DFT results

With rev-vdW-DF2, we obtain for the band of the bend of OH bonded to Ga and Hf (mixed with the Hf-O stretch of O bonded to Ga and Hf; Hf-O stretch of OH bonded to Hf; one mode per cell) at the reacting site after the step Hf-O-H* + GaMe3 → Hf-O-GaMe2* + CH4 (earlier: HfCl4 binds at O-H and loses Cl as HCl, then H2O replaces the grafted group's Cl with OH, releasing HCl (three times)) on (101) surface of α-cristobalite SiO2 with 4.9 Q³ silanols/nm² (1.6 nm² cell) (remark: not checked against measurements; the product may have lower forms) an out-of-plane IR intensity per cell of 2.2 km/mol.